1. Pt5Se6Te4 in P-1, P substituting for Se (site 2 of 3), 1 in 12: rev-vdW-DF2 DOS within ~0.4 eV of E_F 0.348 states/eV per atom
2. (10-10) MgSc2B6 surface in P6/mmm, No. 191, 14.0 Å thick film: HSEsol DOS within ~0.2 eV of E_F 0.168 states/eV per atom
3. Mg6ZnIn2 in P-62m: r2SCAN+rVV10 DOS within ~0.2 eV of E_F 0.413 states/eV per atom
4. Cu2InAlSSe3 in P1, No. 1, neutral S vacancy, 40 atoms per supercell: B3PW91 calculated widest DOS gap near the Fermi level E_F 1.892 eV, calculated electronic gap between occupied and empty levels 1.892 eV
5. Sc5S7 in C2/m, No. 12, substitutional Se impurity at the S site (site 4 of 4), 1/21 substitution: DFT-r2SCAN unit-cell parameter a 12.09 Å, length of lattice vector b 3.589 Å, lattice constant c 11.08 Å, mean distance between the dopant and its 5 nearest neighbours 2.729 Å, volume change per atom 0.675 %
6. (11-20) Ta2NbCN2 surface in P3m1, No. 156, 5.9 Å thick film: optB88-vdW vacuum work function 4.1 eV
7. PtAgCu2 in I4/mmm, No. 139: DFT-HSE06 calculated bandgap 0.0 eV
8. (10-10) Ti2CSb surface in P6_3/mmc, No. 194, 11.1 Å thick film: DFT-r2SCAN mean nearest-neighbour (NN) spacing 2.286 Å, vertical distance between the film's topmost and bottommost nuclei 10.49 Å, minimum distance between any two atoms 2.025 Å
9. (110) V2MoSi surface in Ama2, No. 40, 7.7 Å thick film: DFT-HSE06 DOS within ~0.2 eV of E_F 0.558 states/eV per atom
10. Al2SiO5 in Pnnm, No. 58, substitutional Ge impurity at the Si site, 1/4 substitution: DFT-PBEsol substitution energy 3.6 eV
11. HfO2 in Pmn21, (100) surface, 6.8 Å film: DFT-PBEsol γ_surf 1.7 J/m2
12. La2Rh2Ga in Cmce, (110) surface, 5.1 Å film: r2SCAN+SOC vacuum work function 3.1 eV